- monoclinic ZrO₂ (space group #14), substitutional osmium impurity at the zirconium site, charge +1, spin 3/2, about C1 symmetry, nucleus: O with 1 Os at 1.90 Å and 2 Zr at 2.12 to 2.23 Å, 1.9 Å from the atom with the most spin: DD-PBE0 on HSE06 geometries isotropic ¹⁷O hyperfine coupling a -4.87 MHz, axial ¹⁷O hyperfine coupling b (A∥ = a + 2b) 5.44 MHz, quadrupole coupling eQVzz/h of ¹⁷O -4.16 MHz, net spin on the atom (in its Voronoi cell) 0.191 electrons
- m-HfO₂, vacancy-tungsten pair (V_Hf–W_Hf), charge -3, spin 1/2, about C1 symmetry, nucleus: O with 1 W at 1.81 Å and 1 Hf at 2.06 Å, 1.81 Å from the atom with the most spin: DD-PBE0 on HSE06 geometries isotropic ¹⁷O hyperfine coupling a 2.44 MHz, axial ¹⁷O hyperfine coupling b (A∥ = a + 2b) 2.67 MHz, quadrupole coupling eQVzz/h of ¹⁷O 2.69 MHz, net spin on the atom (in its Voronoi cell) 0.002 electrons
- HfZrO4 (space group Pc), La on Zr's site next to Sr on Hf's site, polar orthorhombic phase, Hf and Zr in alternate (001) planes, charge 0, spin 1/2, about C1 symmetry, nucleus: O with 2 Zr at 2.06 to 2.13 Å and 1 Hf at 2.15 Å, 2.75 Å from the atom with the most spin: hybrid DFT (HSE06) (remark: the defect's images may have set the spin's place) isotropic ¹⁷O hyperfine coupling a -3.87 MHz, axial ¹⁷O hyperfine coupling b (A∥ = a + 2b) -4.34 MHz, quadrupole coupling eQVzz/h of ¹⁷O 1.24 MHz, field-gradient asymmetry η 0.58, net spin on the atom (in its Voronoi cell) 0.024 electrons, net s spin on the atom (in its PAW sphere) 0.001 electrons
- rutile GeO₂ (space group #136), nitrogen-aluminum pair (N_O–Al_Ge), charge +1, spin 1/2, about C1 symmetry, nucleus: O with 3 Ge at 1.88 to 1.92 Å, 2.98 Å from the atom with the most spin: r2SCAN on HSE06 geometries (remark: this charge is never the stable one; in a test radical the isotropic part was over 25% off the all-electron value) isotropic ¹⁷O hyperfine coupling a -2.56 MHz, axial ¹⁷O hyperfine coupling b (A∥ = a + 2b) -1.91 MHz
- β-Ga₂O₃ (space group #12), tin-lithium pair (Sn_Ga–Li_Ga), charge 0, spin 1/2, on the Ga site with 6 O at a mean 2.00 Å and the Ga site with 6 O at a mean 2.00 Å, about C1 symmetry, nucleus: O with 2 Ga at 1.90 to 2.05 Å and 1 Li at 2.15 Å, with the most spin: PBEsol on HSE06 geometries isotropic ¹⁷O hyperfine coupling a -23.0 MHz, axial ¹⁷O hyperfine coupling b (A∥ = a + 2b) -85.9 MHz, quadrupole coupling eQVzz/h of ¹⁷O -7.59 MHz, net spin on the atom (in its Voronoi cell) 0.590 electrons
- α-Al2O3 (space group R-3c), Y on Al's site next to Y on Al's site, charge -1, spin 1/2, about C1 symmetry, nucleus: O with 3 Al at 1.79 to 1.97 Å and 1 Y at 2.11 Å, 3.25 Å from the atom with the most spin: DD-PBE0 on HSE06 geometries isotropic ¹⁷O hyperfine coupling a -67.5 MHz, axial ¹⁷O hyperfine coupling b (A∥ = a + 2b) -8.08 MHz, net spin on the atom (in its Voronoi cell) 0.111 electrons
- MgO (space group Fm-3m), Co on Mg's site, charge +2, spin 1/2, about D3d symmetry, nucleus: O with 6 Mg at 2.09 to 2.12 Å, 3.62 Å from the atom with the most spin, mean of 6 alike: r2SCAN on HSE06 geometries (remark: in a test radical the isotropic part was over 25% off the all-electron value) isotropic ¹⁷O hyperfine coupling a -0.34 MHz, axial ¹⁷O hyperfine coupling b (A∥ = a + 2b) -0.40 MHz
- cubic Y₂O₃, substitutional silicon impurity at the yttrium site, charge 0, spin 1/2, on the Y site with 6 O at a mean 2.28 Å, about C1 symmetry, nucleus: O with 1 Si at 1.66 Å and 3 Y at 2.52 to 2.75 Å, 2.65 Å from the atom with the most spin: PBEsol on HSE06 geometries (remark: this charge is never the stable one) isotropic ¹⁷O hyperfine coupling a -35.9 MHz, axial ¹⁷O hyperfine coupling b (A∥ = a + 2b) -1.31 MHz, quadrupole coupling eQVzz/h of ¹⁷O -3.84 MHz, net spin on the atom (in its Voronoi cell) 0.046 electrons
- anatase (TiO₂), yttrium-yttrium pair (Y_Ti–Y_Ti), charge -1, spin 1/2, about C1 symmetry, nucleus: O with 3 Ti at 1.91 to 2.01 Å, 2.59 Å from the atom with the most spin: hybrid DFT (HSE06) isotropic ¹⁷O hyperfine coupling a -13.7 MHz, axial ¹⁷O hyperfine coupling b (A∥ = a + 2b) -8.49 MHz, quadrupole coupling eQVzz/h of ¹⁷O 1.27 MHz, field-gradient asymmetry η 0.85, net spin on the atom (in its Voronoi cell) 0.048 electrons, net s spin on the atom (in its PAW sphere) 0.002 electrons
- α-quartz SiO2 (space group P3221), P on Si's site next to S on O's site, charge 0, spin 1/2, about C1 symmetry, nucleus: O with 1 P at 1.63 Å and 1 Si at 1.64 Å, 1.63 Å from the atom with the most spin: DD-PBE0 on HSE06 geometries (remark: this charge is never the stable one) isotropic ¹⁷O hyperfine coupling a -94.7 MHz, axial ¹⁷O hyperfine coupling b (A∥ = a + 2b) -26.2 MHz, quadrupole coupling eQVzz/h of ¹⁷O -6.15 MHz, net spin on the atom (in its Voronoi cell) 0.147 electrons
- zircon-type HfSiO₄, substitutional lanthanum impurity at the hafnium site, charge +1, spin 1, about C1 symmetry, nucleus: O with 1 Si at 1.65 Å and 2 Hf at 2.16 to 2.29 Å, 2.26 Å from the atom with the most spin: DD-PBE0 on HSE06 geometries (remark: the defect's images may have set the spin's place) isotropic ¹⁷O hyperfine coupling a -26.6 MHz, axial ¹⁷O hyperfine coupling b (A∥ = a + 2b) -26.0 MHz, quadrupole coupling eQVzz/h of ¹⁷O 3.83 MHz, net spin on the atom (in its Voronoi cell) 0.309 electrons
- tetragonal ZrSiO₄ (space group #141), hydrogen-aluminum pair (Hᵢ–Al_Si), charge +1, spin 1/2, about C1 symmetry, nucleus: O with 1 Si at 1.64 Å and 2 Zr at 2.19 to 2.32 Å, 2.79 Å from the atom with the most spin: DD-PBE0 on HSE06 geometries isotropic ¹⁷O hyperfine coupling a -4.04 MHz, axial ¹⁷O hyperfine coupling b (A∥ = a + 2b) -4.06 MHz, quadrupole coupling eQVzz/h of ¹⁷O -2.33 MHz, net spin on the atom (in its Voronoi cell) 0.021 electrons